Calculated properties

## vacant O site near the interface of the HfO2/SiO2 stack on the (001) face of Si, 0.5 Å into the amorphous SiO2 from interface 2, the first interface of SiO2 with HfO2, at a site bonded to 2 Hf + 1 Si
HSE06 results
remark: one site in one model; this method missed its lab check
Fermi contact coupling of 29Si at the atom carrying the most spin, charge state +1: -636.7 MHz

## third transition state in the aqueous cleavage of the Si-N bond of Si(NHSiH3)2F-NHSiH3 (a cluster model of silicon nitride) by H2O2 (keeping its O-O bond), 3 further explicit waters, etchant at 1 mol/L, associative path; at this point: Si-N breaks
ωB97M-V/SMD//B3LYP-D4 results
Si(central)–N(leaving) Wiberg index: 0.17
intrinsic atomic orbital partial charge on the central silicon atom: 1.83 e
leaving-nitrogen IAO charge: -0.99 e

## gaseous FNO2, name: nitryl fluoride
ωB97M-V//ωB97X-D3(BJ) results
energy of the optimised cation (weakly bound fragments) relative to the cation at the neutral geometry: -1.60 eV

## TaN (Fm-3m), in tension along [111], other stresses relaxed
r²SCAN results
remark: in r2SCAN the structure is unstable, or nearly so, even before it's strained
elastic modulus E in the small-strain limit: 130 GPa